HSE06+D3(BJ) predicts that Ag₂TeI₆ (R3̄) has an average electron effective mass of 1.08 m_0.
r²SCAN predicts that ordered Ga₀.₅Al₀.₅P (P2/m) (remark: without LO-TO splitting) has a highest Γ-point phonon frequency of 471 cm-1.